r²SCAN predicts that the (001) surface of MnPt4Zn3 in I4/mmm (ending in half a plane of Zn over 2 Pt) has a work function Φ of 4.2 eV.